First-principles data

[HSE06] CsNa2F3 (Immm), O substitutional on F (O(F)) (6-fold site), 1 in every 15 substituted: ΔE_sub = 4.12 eV
[LDA] Pb8S3Se4Te (P4/mmm), Cl substitutional on Se (Cl(Se)) (site 2 of 2), 1 in every 8 substituted (remark: doubtful): ΔE_sub = -0.43 eV
[BLYP] pyrochlore Lu2Sn2O7, Y substitutional on Lu (Y(Lu)), 1 in every 8 substituted (remark: doubtful: it includes the strain energy of another functional's geometry): ΔE_sub = -0.47 eV
[r2SCAN+rVV10] Sr2MgCu3As4 (C222), Au substitutional on Cu (Au(Cu)) (5-fold site), 1 in every 9 substituted (remark: doubtful: it includes the strain energy of another functional's geometry): ΔE_sub = 0.35 eV
[GGA-PBEsol] Mo3Pt2Cu3 (P-4m2), Ir substitutional on Pt (Ir(Pt)) (next to 8 Cu and 4 Mo), 1 in every 8 substituted: ΔE_sub = 0.45 eV
[r²SCAN] CaMg2Ir (Cmcm), Pb substitutional on Mg (Pb(Mg)), 1 in every 16 substituted: ΔE_sub = -0.04 eV
[r2SCAN+SOC] Zr4NbAu3 (P4/mmm), W substitutional on Nb (W(Nb)), 1 in every 4 substituted (remark: doubtful: it includes the strain energy of another functional's geometry): ΔE_sub = 0.11 eV
[TM] Cu3Au-type Pt3In, Ge substitutional on In (Ge(In)), 1 in every 8 substituted (remark: doubtful: it includes the strain energy of another functional's geometry): ΔE_sub = 0.37 eV